Computed values

Within r²SCAN, Ta5Zn in P2/m is found to have an electronic density of states near the Fermi level (within about 0.4 eV) of 0.959 states/eV per atom.

Within LDA, the (010) surface of Pb3S2Se in C2/c (6.3 Å film) is found to have a workfunction of 4.39 eV.

Within vdW-DF-C09, a neutral O interstitial in ScGaO3 in P63/mmc (30-atom cell, from the pure elements) (remark: doubtful: it includes the strain energy of another functional's geometry) is found to have a ΔEf of 0.27 eV.

the (110) Ag2Cu7 surface in Immm, No. 71 (8.4 Å film) was studied in r²SCAN, where its workfunction equals 4.63 eV.

La3ScO6 in R-3, No. 148 was studied in HSE, where its calculated E_gap equals 5.67 eV.

Sr5Nb4O15 in P-3m1, No. 164 was studied in N12, where its electron effective mass equals 0.83 mₑ.

the (001) Ga3P2As surface in C2/m, No. 12 (10.0 Å film) was studied in HISS+SOC (remark: doubtful), where its workfunction equals 4.59 eV.

V5MnFe4 in P4/mmm, No. 123 was studied in r²SCAN (remark: doubtful), where its softest optical mode frequency at q = 0 (negative if unstable) equals 84.19 cm⁻¹.

A neutral Sb vacancy in La2Pt2SbP in P3m1 (24-atom cell) was studied in GGA-PBEsol, where its electronic density of states near the Fermi level (within about 0.4 eV) equals 0.458 states/eV per atom.

Within TM, Sn substituting for Te (Sn_Te) in 2H-WTe2 (1 in 16) (remark: doubtful: it includes the strain energy of another functional's geometry) is found to have a ΔE_sub of 2.09 eV.

A neutral interstitial O atom (O_i) in MgZn2S3 in Cmc21, No. 36 (48-atom cell, from the pure elements) was studied in HSE (remark: doubtful: it includes the strain energy of another functional's geometry), where its ΔEf equals -0.50 eV.

Within HSE12s, the (100) CaNiSi3 surface in I4mm, No. 107 (6.1 Å film) is found to have an electronic density of states near the Fermi level (within about 0.2 eV) of 0.387 states/eV per atom.

Within r²SCAN, Pb substituting for Si (Pb_Si) in full-Heusler MnFe2Si (1 in 8) (remark: doubtful: the run may have ended in a false, metastable or unconverged electronic or spin state) is found to have a cell length a of 5.698 Å, an average distance from the dopant site to its 8 nearest neighbors of 2.628 Å and a relative change in volume per atom of 8.365 %.

Within MS-B86bl, Pb substituting for Sn (Pb_Sn) in Sr2SnO4 in P42/ncm, No. 138 (1 in 4) (remark: doubtful: it includes the strain energy of another functional's geometry) is found to have a ΔE_sub of 2.99 eV.

Within GGA-PBEsol, the (100) PdNiGeSi surface in Pmn21, No. 31 (10.0 Å film) is found to have an E_surf of 1.55 J m-2.

Within r²SCAN, a neutral missing Te atom (v_Te) in Pd2NiTe6 in P-31m, No. 162 (27-atom cell, from the pure elements) is found to have a ΔEf of 1.20 eV.